Simulation summary

1. KH<sub>2</sub>PO<sub>3</sub>S in Cm, #8: PBEsol shortest K–X distance (X in the first shell) 2.829 Å, longest K–neighbour distance in the first coordination sphere 3.024 Å
2. potassium lutetium silver antimonide (KLuAg<sub>8</sub>Sb<sub>4</sub>) in C2/m, #12: PBE shortest K–X distance (X in the first shell) 3.327 Å, longest K–neighbour distance in the first coordination sphere 3.999 Å
3. potassium gallium selenide (K<sub>3</sub>GaSe<sub>3</sub>) in P2<sub>1</sub>/c, #14: PBE shortest K–X distance (X in the first shell) 3.279 Å, longest K–neighbour distance in the first coordination sphere 4.201 Å